{"compound": "AlN", "system": "beryllium–silicon defect pair (Be_Al–Si_Al), charge +1, spin 1/2, about Cs symmetry, nucleus: Al with 4 N at 1.89 to 1.90 Å, 2.84 Å from the atom with the most spin", "method": "r2SCAN on HSE06 geometries", "aluminum-27 nuclear quadrupole coupling eQV_zz/h [MHz]": 1.35, "N↑ − N↓ in the atom's Voronoi cell [electrons]": -0.004}